DFT results

1. Nd5Sb3 [No. 193]: r2SCAN+rVV10 DOS at the Fermi level 0.84 per eV per atom
2. Sr2ScZrO6 [C2/m]: r2SCAN DOS at the Fermi level 0.62 per eV per atom
3. Ba2GaPd6Si [No. 12]: r2SCAN unscreened Drude ħω_p 3.02 eV, smallest principal Drude plasma energy ħω_p 2.68 eV, solar-weighted absorptance of an optically thick sample 48 %, visible light transmission (VLT) through a 10 nm film 25 %, width of the photon-energy range with hyperbolic dispersion 0.00 eV, mean interband ε″ (800–2500 nm) 24
4. Cl5InPu [No. 1]: r2SCAN+U formation energy -1.85 eV atom⁻¹
5. K2LiMnO4 [No. 12]: r2SCAN+U valence band effective density of states Nv at 300 K 1.6e+20 per cm³, energy separation to the next valence band of the same spin 0.07 eV, energy distance to the opposite-spin VBM 1.23 eV
6. Ag3Al2Y [No. 65]: r2SCAN σ_abs/V for a small spherical nanoparticle in water at λ = 400–700 nm 18 μm²/μm³, σ_abs/V for a small spherical nanoparticle in water at λ = 700–1350 nm 8.2 μm²/μm³
7. LaNiAs2 [I-4m2]: r2SCAN bare plasma frequency ωpl 3.99 eV, root-mean-square Fermi velocity 5.51 ×10⁵ m/s, λ × ρ0 17.3 ×10⁻¹⁶ Ω m², ħω_p,min 3.96 eV, maximum plasma frequency 4.05 eV, electrical resistivity times electron mean free path (ρ·λ) for transport along the best axis 16.0 ×10⁻¹⁶ Ω m²
8. Zr2NiPtSn2 [Pm]: r2SCAN closest Ni–Sn contact distance 2.63 Å, closest Zr–Ni contact distance 2.63 Å, closest Pt–Sn contact distance 2.72 Å, closest Zr–Pt contact distance 2.72 Å
9. ZrMn6Sn6 [P6/mmm]: r2SCAN D(EF) with spin-orbit interaction 0.75 per eV per atom
10. TmTl [Pm-3m]: r2SCAN Im ε_inter at ħω = 3 eV 9.5, Im ε_inter at ħω = 5 eV 5.7
11. MgRhCu2 [P4/mmm]: r2SCAN (remark: metallic, and in good metals electrons carry most of the heat) κel at 300 K from the Wiedemann–Franz relation 88 W/mK, bulk-to-shear modulus ratio 2.69, longitudinal sound velocity 5.13 km s⁻¹, transverse sound velocity 2.56 km s⁻¹, average sound velocity 2.87 km s⁻¹, Debye characteristic temperature 361 K, theoretical minimum κL 1.0 W/mK
12. C10H12Br4O [P21]: r2SCAN+rVV10 density of states effective mass for electrons 9.0 m0, conduction band effective density of states Nc at 300 K 6.8e+20 per cm³, spacing of the two lowest CBs 0.00 eV, hole effective mass 6.8 m0, density of states effective mass of holes 4.7 m0, valence band effective density of states Nv at 300 K 2.5e+20 per cm³
13. Br6MgSc2 [No. 12]: r2SCAN+rVV10 CB effective mass mn* within the layers 1.9 m0, density of states effective mass for electrons 8.4 m0, conduction band effective density of states Nc at 300 K 6.1e+20 per cm³, CB1–CB2 separation within the CBM spin channel 0.10 eV, hole effective mass 3.1 m0, hole mass mh along the layers 3.6 m0
14. VRu [P2/m]: r2SCAN occupation n_3d per V atom 3.8, barycentre of the filled part of the V 3d band referenced to the Fermi energy -2.52 eV, occupation n_4d per Ru atom 7.3, barycentre of the filled part of the Ru 4d band referenced to the Fermi energy -3.19 eV
15. BiCr2O8Rb [No. 52]: r2SCAN closest Cr–O contact distance 1.61 Å, closest Bi–O contact distance 2.20 Å, closest Rb–O contact distance 2.88 Å
16. AgCaSnY [No. 216]: r2SCAN σ_abs/V for a small spherical nanoparticle in water at λ = 400–700 nm 16 μm²/μm³, σ_abs/V for a small spherical nanoparticle in water at λ = 700–1350 nm 6.8 μm²/μm³
17. CuFe2O9Sr3 [No. 164]: r2SCAN+U net magnetic moment μ 0.00 μB per atom
18. Al9Cu2Sr3 [No. 71]: r2SCAN avg. Bader vol. (Sr) 18.6 Å3, avg. Bader vol. (Cu) 21.9 Å3, avg. Bader vol. (Al) 21.3 Å3
19. MgSe5Y4 [No. 87]: r2SCAN second-order elastic constant C11 154 GPa, second-order elastic constant C12 50.9 GPa, second-order elastic constant C13 29.8 GPa, second-order elastic constant C33 181 GPa, second-order elastic constant C44 24.9 GPa, second-order elastic constant C66 35.3 GPa
20. TiMnIrSn [F-43m]: r2SCAN d ln M/d ln V 0.83, B 162 GPa
21. In2RhYb [No. 63]: r2SCAN occupation n_5s per In atom 1.0, barycentre of the filled part of the In 5s band referenced to the Fermi energy -6.02 eV, occupation n_5p per In atom 2.0, barycentre of the filled part of the In 5p band referenced to the Fermi energy -2.91 eV
22. CrRuF6 [R-3]: r2SCAN+U formation energy -2.44 eV atom⁻¹
23. Ir3TiZn2 [No. 65]: r2SCAN Im ε_inter at ħω = 0.5 eV 25, Im ε_inter at ħω = 0.75 eV 15, Im ε_inter at ħω = 1 eV 17, Im ε_inter at ħω = 1.25 eV 22, Im ε_inter at ħω = 1.5 eV 23, Im ε_inter at ħω = 2 eV 22
24. BeCl6Li4 [No. 9]: r2SCAN density of states effective mass for electrons 0.52 m0, conduction band effective density of states Nc at 300 K 9.4e+18 per cm³, spacing of the two lowest CBs 0.81 eV, hole effective mass 2.8 m0, density of states effective mass of holes 4.0 m0, valence band effective density of states Nv at 300 K 2e+20 per cm³